Calculated properties

Cs₂ZnSbH (space group P2₁/m) was studied in DFT-PBEsol, where its mean distance from Zn to its nearest neighbour equals 1.681 Å.